Simulation summary

We ran PBEsol on IrNiSi2 (Pmm2) and found that its transverse wave speed c_T in a polycrystalline solid is 3.133 km/s and its θ_D from elastic constants is 449.8 K.
When Pt4BiSb7 (#146) is calculated with PET-OMat-S (machine-learned potential), the transverse wave speed c_T in a polycrystalline solid is 2.121 km/s and the θ_D from elastic constants is 245.1 K.
We ran Stillinger-Weber (force field) on Cd3ZnTeSe3 (#38) and found that its transverse wave speed c_T in a polycrystalline solid is 2.254 km/s and its θ_D from elastic constants is 246.4 K.
When FeCo4ZnO8 (#160) is calculated with MACE-MPA-0 (machine-learned potential), the transverse wave speed c_T in a polycrystalline solid is 3.223 km/s and the θ_D from elastic constants is 492.0 K.
When Cd12Se9Te2S (#8) is calculated with PET-OMat-S (machine-learned potential), the transverse wave speed c_T in a polycrystalline solid is 1.680 km/s and the θ_D from elastic constants is 179.7 K.
We ran PET-OMat-S (machine-learned potential) on Cd2Zn2SeS3 (#42) and found that its transverse wave speed c_T in a polycrystalline solid is 2.261 km/s and its θ_D from elastic constants is 261.7 K.
When Zn2Ge2As3P (#5) is calculated with PET-OMat-S (machine-learned potential), the transverse wave speed c_T in a polycrystalline solid is 2.874 km/s and the θ_D from elastic constants is 334.7 K.
When Na2AlGaSi4O12 (#5) is calculated with MACE-MPA-0 (machine-learned potential), the transverse wave speed c_T in a polycrystalline solid is 4.524 km/s and the θ_D from elastic constants is 678.7 K.
We ran PET-OMat-S (machine-learned potential) on Pb2Cd2Sn2TeSe5 (Cm) and found that its transverse wave speed c_T in a polycrystalline solid is 1.560 km/s and its θ_D from elastic constants is 170.5 K.
When SrMgO4 (#14) is calculated with PBEsol, the transverse wave speed c_T in a polycrystalline solid is 3.435 km/s and the θ_D from elastic constants is 500.7 K.
When Al4AsP3 (#221) is calculated with PET-OMat-S (machine-learned potential), the transverse wave speed c_T in a polycrystalline solid is 3.712 km/s and the θ_D from elastic constants is 479.0 K.
When Al3InPAs3 (#38) is calculated with PBEsol, the transverse wave speed c_T in a polycrystalline solid is 3.045 km/s and the θ_D from elastic constants is 352.7 K.
When In2GaAlAs3P (#8) is calculated with PBEsol, the transverse wave speed c_T in a polycrystalline solid is 2.656 km/s and the θ_D from elastic constants is 302.7 K.
We ran MACE-MPA-0 (machine-learned potential) on La2AlGaO6 (#12) and found that its transverse wave speed c_T in a polycrystalline solid is 3.007 km/s and its θ_D from elastic constants is 443.9 K.
When Mg2Cd3HgTe6 (#5) is calculated with PET-MAD-S 1.6+D3(BJ) (machine-learned potential), the transverse wave speed c_T in a polycrystalline solid is 1.438 km/s and the θ_D from elastic constants is 148.9 K.
When Mg3Zn2CdO6 (#6) is calculated with MACE-MPA-0 (machine-learned potential), the transverse wave speed c_T in a polycrystalline solid is 2.918 km/s and the θ_D from elastic constants is 415.2 K.